According to WC, Nb2TiMoC4 (space group I-4m2) has a density of states within about 0.4 eV of the Fermi level of 0.426 states/eV per atom.